Task: estimate the rev-vdW-DF2 result for trigonal Zr2SnS6 (space group No. 164).
Answer: V/N 22.6 Å³/atom